formula, symmetry, case, theory, remark, result
FeCo2B, -, "(010)-oriented film, about 10 Å thick, with Ni for the outermost Co", r2SCAN, -, workfunction 4.42 eV
KTcO3(001) surface, "P2_1/m, No. 11", 13.0 Å film, BEEF-vdW, -, EA 2.94 eV
SrGaAlS4, "P4/nbm, No. 125", -, PET-OMat-S (machine-learned potential), -, Voigt–Reuss–Hill shear modulus 20.12 GPa; modulus of elasticity (Hill average) 50.32 GPa; stiffness matrix element C11 53.99 GPa; stiffness matrix element C12 20.33 GPa; stiffness matrix element C13 14.56 GPa; stiffness matrix element C33 104.6 GPa
ScNbB3, Cmcm, "(001) surface, 10.9 Å film", r2SCAN, -, average nearest-neighbor distance 2.039 Å; slab thickness d between the centres of the outermost atoms 9.727 Å; shortest nearest-neighbor distance 1.723 Å
BaFeTeO6, P312, "(11-20) surface, 10.2 Å film", PBEsol, -, total magnetic moment per atom 0.44 μB per atom
kesterite CZGeS, -, "Au_Zn, 1 in 4", rev-vdW-DF2, doubtful: it includes the strain energy of another functional's geometry, substitution energy E_sub 2.02 eV
Mo2SeTe3, "Cm, No. 8", "2D sheet, 1 layer", rVV10, doubtful, EA 4.14 eV
CaYRh2, P4/mmm, -, r2SCAN, -, formation enthalpy -0.64 eV/atom
MgZnSe2(100) surface, "Pna2_1, No. 33", 10.6 Å film, GAM, -, EA 3.59 eV
Rb2Mg3GeP4, C222, "neutral H interstitial, 30-atom cell", HSE06, -, calculated widest DOS gap near the Fermi level EF 1.486 eV; calculated HOMO-LUMO gap 0.000 eV
HfSn3S7Te, "P3m1, No. 156", "Sc_Hf, 1 in 4", HSE06+D3(BJ), -, substitution energy E_sub 0.24 eV
Mo3VS6Se2, "P-6m2, No. 187", "H_i⁰, 36-atom cell", r2SCAN, -, calculated HOMO-LUMO gap 0.080 eV
beta′-Mg9Si5, -, "Cd_Mg (4-fold site), 1 in 18", PET-MAD-S 1.6 (machine-learned potential), -, substitution energy E_sub 0.50 eV
double perovskite Ca2FeOsO6, -, "Nb_Os, 1 in 4", PBEsol, doubtful, total spin moment ms of the cell 11 μB; maximum local spin moment 3.659 μB
Zr3Ti2Ag(101) surface, "P4/mmm, No. 123", 11.9 Å film, r2SCAN, -, workfunction 3.54 eV
AuZn5, "P-62m, No. 189", -, HSE03, -, calculated energy gap 0.00 eV